DFT results

RhPSe in Pmn21 / DFT-r2SCAN / shear modulus: 88.3 GPa / Young's modulus: 222 GPa / Poisson ratio: 0.26 / density: 6.94 g/cm³ / hydrostatic bulk modulus: 154 GPa / universal anisotropy index: 0.66 [expt.: RhPSe (pyrite-type derivative): density 7.26 g/cm³ (298 K, ordered, X-ray density)]